Simulation summary

electron-impact ion-pair formation from gas-phase TiCl2(NH2)2 yielding TiCl2(NH2)⁺ and NH2⁻ | ωB97M-V//ωB97X-D3(BJ) (remark: not checked against measurements) | thermochemical threshold Eth(0 K) 10.86 eV
zinc-blende GaAs (F-43m), migration of the Ti_Ga–Vac_Ga pair, path: the lowest for long-range travel, charge -2 | PBEsol (remark: a rival form or path lies close; the same calculation in r2SCAN missed its lab check) | activation volume for migration (positive when the barrier increases with pressure) 2.8 Å^3 | dE_m/dε for in-plane biaxial strain, (001) plane (ε > 0 in tension, min. over orientations) -32 meV/% | dE_m/dε for in-plane biaxial strain, (001) plane (ε > 0 in tension, max. over orientations) 15 meV/% | minimum strain derivative of the migration barrier over orientations, uniaxial stress along [110] (tensile strain positive) -38 meV/% | max. dE_m/dε over orientations (uniaxial stress ∥ [110], tensile ε > 0) 20 meV/%
6-cation-layer free-standing (0001) slab of hexagonal wurtzite ZnO (P63mc), (2×2) surface cell, NH2⁻ on the positive face and H⁺ on the negative face, 2 of each added per 36 Å² | one-shot HSE06 on r2SCAN+rVV10 orbitals and geometries (remark: not checked against measurements; rough, as the bare film leaves this phase) | ΔE per surface charge pair added by NH3 uptake, vs. the bare slab (negative if favorable) -2.418 eV
the gas-phase ion-pair formation e⁻ + ZrCl4(PMe3) → ZrCl4⁻ + PMe3⁺ + e⁻ | B2GP-PLYP-D3(BJ)//ωB97X-D3(BJ) (remark: not checked against measurements) | thermochemical threshold Eth(0 K) 7.33 eV
freestanding (111)-oriented ZrO2 thin film 3 cation layers thick, cut from the ferroelectric orthorhombic Pca2_1 phase, top and bottom surfaces each with 4 adsorbed H2O per 46 Å² cell, polar direction c | r2SCAN+rVV10 (remark: not checked against measurements) | mean M–(μ_3-O) bond distance on the face with positive bound charge 2.12 angstrom | ⟨q_Bader⟩ of O_3c at the positive polar surface -1.32 e | mean M–(μ_4-O) bond distance on the face with positive bound charge 2.21 angstrom | ⟨q_Bader⟩ of O_4c at the positive polar surface -1.34 e | avg. OH–cation bond length (OH bound to 1 cation, positive polar face) 2.14 angstrom | mean net charge from Bader analysis of OH with 1 cation neighbour on the polarisation's positive face -0.71 e
low-cristobalite SiO2(101) (single-silanol coverage: 4.9 nm⁻²), loss peak (mostly the O-H stretch of OH bonded to Hf; the lower in wavenumber of 2 such) in the infrared difference spectrum (after less before, reacting groups only, field normal to the surface, 20 cm-1 line width) of the step Hf-O-H* + HfCl4 → Hf-O-HfCl3* + HCl (earlier: HfCl4 binds at O-H and loses Cl as HCl, then H2O replaces the grafted group's Cl with OH, releasing HCl (three times)), 1.6 nm² per periodic cell | r2SCAN+rVV10 (remark: not checked against measurements; the product may have lower forms) | IR intensity loss per cell (equivalent single line of the same peak height) 18 km/mol
MnP-type RhSi, monocrystalline with (010) top facet, current flow in the plane of that facet and normal to [100], zero surface specularity | r2SCAN + a Boltzmann size-effect model (remark: not checked against measurements; its bulk resistivity comes from a calculation that missed its lab check) | resistivity of a 5 nm wide square wire at 295 K 119 micro-ohm cm | resistivity of a 10 nm wide square wire at 295 K 93.2 micro-ohm cm | resistivity of a 20 nm wide square wire at 295 K 80.4 micro-ohm cm
wurtzite GaN (P63mc), Co on Ga's site, in its lowest form at each charge | HSE06 (remark: not checked against measurements) | relaxation volume in charge state -1 with the Fermi level at the valence band maximum 2.0 Å^3 | relaxation volume for q = -1, EF at the CBM -4.1 Å^3 | strain derivative of the defect formation energy, dE_f/dε, for biaxial tension in the (001) plane, q = -1, EF at the VBM -16 meV/% | first derivative of the defect formation energy with respect to tensile strain, [100] uniaxial stress, q = -1, Fermi level pinned at the top of the valence band -5 meV/%
Sr2Bi3 (Pnna), r²SCAN geometry, cell setting with c < b < a | r2SCAN + Boltzmann transport with a constant relaxation time (remark: this method missed its lab check on Hall coefficients for a constant mean free path; without dispersion, so weakly bound layers or chains may lie too far apart; so anisotropic that a polycrystal's value can lie far from the mean) | ordinary RH (B ∥ a, B → 0, 295 K) 3.31 ×10⁻¹⁰ m³/C | initial slope dρ_H/dB of the ordinary Hall resistivity for B ∥ b at 295 K (negative if electron-like) -14.0 ×10⁻¹⁰ m³/C | ordinary part of the weak-field Hall coefficient at 295 K for H//c (RH < 0 if electron-like) -11.9 ×10⁻¹⁰ m³/C | orientationally averaged weak-field ordinary Hall coefficient at 295 K -7.51 ×10⁻¹⁰ m³/C
the gas-phase dissociative ionization e⁻ + Hmmp → (CH3)2COH⁺ + CH2OMe + 2 e⁻, parent molecule: 1-methoxy-2-methyl-2-propanol | PBE0-D3(BJ)//ωB97X-D3(BJ) | thermochemical threshold Eth(0 K) 9.48 eV
4H hexagonal NdScO3, stress-free | LDA (remark: not checked against measurements; the 4H hexagonal cell's phonons weren't tested) | energy difference ΔE relative to the perovskite structure 662.7 meV per formula unit
W substituting for Ga near the a-HfO2/a-InGaZnO4 interface, in the amorphous InGaZnO4, 2.8 Å away from interface 1 | HSE06 (remark: one site in one model; shallow levels aren't counted) | thermodynamically stable charge state for all Fermi levels in the gap of amorphous InGaZnO4 3 e
reaction Ir(MeCp)(chd)* → Ir(cyclo[CH2CHCHCHCHCH])(MeCp)* + H* on Ir(111) precovered with 5.0 O per nm², 1.61 nm² cell, chd: 1,3-cyclohexadiene | harmonic transition-state theory on rev-vdW-DF2 (remark: this method missed its lab check on clean surfaces' barriers; may be too fast, as any rise to the separated fragments isn't counted) | log₁₀ of the forward rate constant kf (s⁻¹) at 200 °C 9.7 | log₁₀ of the forward rate constant kf (s⁻¹) at 300 °C 10.3 | log₁₀ of the forward rate constant kf (s⁻¹) at 400 °C 10.8
bare TiSi2(001) in the C54 phase, reaction EtOH → OEt* + H* (by O-H scission; EtOH = ethanol), 1.57 nm² supercell, gas pressure 10 Pa | transition-state theory on r2SCAN+rVV10 (remark: this method missed its lab check on sticking probabilities; other bonds change too; the slab has a lower form) | log10 of the rate constant of the reverse reaction in s⁻¹ at 250 °C 1.4
peroxide center from intrinsic hole trapping (q = +2) in InGaZnO4 quenched to the amorphous state at 3 K/ps, on atoms within a few angstroms of one oxygen site at the valence band top, originally bonded to gallium at 1.82 Å and zinc at 1.89 and 1.90 Å | DD-PBE0 (remark: a learned potential made the glass; not checked against measurements, and a related check on crystals missed; a single hole may be bound too weakly; one site in one model; includes a lasting rearrangement of the glass) | effective correlation energy U -0.48 eV
wurtzite-type GaN with strontium substituted on 12.5% and titanium on 12.5% of the cation sites, zero stress, single Ga36Sr6Ti6N48 SQS, lowest-energy unconstrained switching path found, 48 f.u. reversed | HSE06 on r2SCAN+rVV10 geometries | computed energy gap (at the transition state) 2.30 eV
wurtzite AlN (P6_3mc), substitutional carbon on the nitrogen site, charge-neutral paramagnetic centers with 1 unpaired electron, N_def = 1×10^20 cm^-3 | PBEsol (partly with r2SCAN force constants) + T-matrix and Boltzmann transport (remark: the same calculation in r2SCAN missed its lab check; leaves out scattering by the defect's spin or reorientation; from a small supercell, whose images affect the defect strongly; rough, as a distortion around the defect is nearly unstable; the force constants are rough; sensitive to a small gap between the defect's levels) | lattice thermal conductivity perpendicular to the c axis at room temperature 97.1 W/(m K) | κph(300 K) along c 101 W/(m K)
wurtzite Al0.75Sc0.25N doped with 2.08% B on the cation sites, 0 GPa, Al35Sc12BN48 quasirandom supercell, single configuration | LDA (remark: the same calculation in r2SCAN+rVV10 missed its lab check) | k_t² 19.7 %
Si (Fd-3m), Ga_Si at the (111) extrinsic stacking fault, net charge 0, dopant plus its carrier, as at high doping levels | HSE06 on r2SCAN geometries (VASP) (remark: not checked against measurements; the cell has little or no gap) | segregation energy at the site closest to the fault plane (negative = bound) -0.077 eV | segregation energy at the lowest-energy site near the fault (negative = bound) -0.094 eV
trifluoroacetylacetone (enol) adsorbed on hydroxylated monoclinic HfO2(-111), with 2.3 terminal OH and 2.3 bridging OH per nm², molecularly adsorbed at 0.76 per nm² | r2SCAN+rVV10 (remark: not checked against measurements; at best metastable, as a reacted form is lower in r2SCAN+rVV10) | Ead (negative values indicate attraction to the surface) -1.46 eV
Cl adlayer on the mixed N/Ti-terminated TiN(100) surface, slab cell with a surface area of 1.07 nm² | optB88-vdW//rev-vdW-DF2 (remark: not checked against measurements) | adsorbate formation energy averaged over the layer, 0.9 nm⁻², with the chemical potential set by Cl2(g) -2.65 eV | adsorbate formation energy averaged over the layer, 3.7 nm⁻², with the chemical potential set by Cl2(g) -2.47 eV | adsorbate formation energy averaged over the layer, 5.6 nm⁻², with the chemical potential set by Cl2(g) -2.37 eV | adsorbate formation energy averaged over the layer, 7.5 nm⁻², with the chemical potential set by Cl2(g) -2.24 eV | adsorbate formation energy averaged over the layer, 9.3 nm⁻², with the chemical potential set by Cl2(g) -2.06 eV | adsorbate formation energy averaged over the layer, 11.2 nm⁻², with the chemical potential set by Cl2(g) -1.88 eV
OsO3F → OsO2F + O (gas phase) | PBE0-D3(BJ)//ωB97X-D3(BJ) (remark: not checked against measurements) | bond dissociation energy (BDE) at 0 K 3.83 eV
reaction Ni(C2H4)(CO)(g) + e⁻ → Ni(CO)⁻(g) + C2H4⁺(g) + e⁻ | PBE0-D3(BJ)//ωB97X-D3(BJ) (remark: not checked against measurements) | thermochemical threshold Eth(0 K) 11.32 eV
Al-site Sc at the [001] symmetric tilt Σ5 (310) boundary in the L1₂ intermetallic Al3Sc, antisite atoms at a planar density of 1 per 1.06 nm² | RPBE (remark: not checked against measurements) | min E_seg vs. substitutional solute in bulk Al3Sc (E_seg < 0: segregation favored) -1.14 eV